First-principles data

r2SCAN+rVV10 gives Zn2TeSe [No. 115] a modulus of rigidity of 27 GPa and an E-modulus of 70 GPa.